With HSE, we obtain for TaP2O7 (Pa-3) a calculated direct gap Eg^dir of 1.57 eV.
With HSE, we obtain for cesium lithium neptunium sulfide (Cs2LiNp3S8) (P1) a calculated direct gap Eg^dir of 1.52 eV.
With HSE, we obtain for silver scandium uranium selenide (Ag2Sc2USe6) (C2/m) a calculated direct gap Eg^dir of 2.23 eV.
With HSE, we obtain for Cs2SrNiF6 (Fm-3m) a calculated direct gap Eg^dir of 6.63 eV.
Calculations on rubidium gadolinium cadmium sulfide (RbGdCdS3) (Cmcm) with HSE yield a calculated direct gap Eg^dir of 3.64 eV.
With HSE, we obtain for AcCuSbH (P3m1) a calculated direct gap Eg^dir of 1.71 eV, a calculated electronic band gap Eg with SOC included of 0.66 eV and a calculated direct gap Eg,dir with spin-orbit coupling included of 1.49 eV.
Calculations on Na3CePu2Se6 (C2/m) with HSE yield a calculated direct gap Eg^dir of 2.43 eV.
Calculations on CO2 (P42/mnm) with HSE yield a calculated direct gap Eg^dir of 8.95 eV and a calculated electronic band gap Eg with SOC included of 8.43 eV.